## hexagonal vanadium disulfide (P6₃/mmc), nanosheet, N = 2 layers
DFT (LDA) results
magnetization M: 0.00 μB/atom

## orthorhombic FeMnNiPd (Pmm2)
DFT-PBEsol results
magnetization M: 1.80 μB/atom

## tantalum nitride, (101̄0) surface slab, thickness ~8 Å, V replacing the outermost Ta atoms
DFT-PBE results
magnetization M: 0.24 μB/atom

## cubic nickel (Fm3̄m)
DFT (r2SCAN) results
magnetization M: 0.73 μB/atom
experiment: saturation moment per atom = 0.6 μB (bulk value)

## CuNi, (112̄0) surface slab, ≈7-Å-thick layer, film plane {110} in the underlying cubic frame, outermost Cu exchanged for Ru
DFT (LDA) results
magnetization M: 0.51 μB/atom

## orthorhombic Fe₅Ni₄Pt (Pmmm)
AM05 results
magnetization M: 1.64 μB/atom

## L12 Ni₃Pt
DFT-PBEsol results
magnetization M: 0.62 μB/atom
experiment: saturation moment per atom = 0.415 μB (Cu3Au type, 0 K, ordered state)

## cubic BiCeCu(110) surface (F4̄3m), 4.8 Å thick film
DFT-PBE results
remark: doubtful
magnetization M: 0.29 μB/atom

## Co, (111) film, about 8 Å thick
RPBE results
magnetization M: 1.66 μB/atom

## CoNi₂, (0001) surface slab, ≈12-Å-thick layer, film plane {111} in the underlying cubic frame, outermost Ni exchanged for Pt
DFT (LDA) results
magnetization M: 0.87 μB/atom

## monoclinic BaO₆SbSrV (Pm)
HSEsol results
magnetization M: 0.08 μB/atom

## Fe₃Pt, (111) surface slab, thickness ~9 Å, Cu replacing the outermost Fe atoms
DFT-PBEsol results
magnetization M: 1.20 μB/atom